a-InGaZnO4 (low density, 5.24 g/cc), O atom (bonded to 2 In and 1 Zn; 2.56 Å from the defect) at an O vacancy holding one H (charge +1; as H on metal; the missing O was bonded to 1 In, 1 Ga and 1 Zn; nearest metals Ga at 1.6 Å, Zn at 2.1 Å, In at 2.5 Å, Zn at 3.0 Å and In at 3.6 Å) / DFT-r2SCAN (remark: such values missed their lab check; a learned potential made the glass) / NQCC C_Q for ¹⁷O: -5.32 MHz / asymmetry parameter η of the electric field gradient tensor: 0.83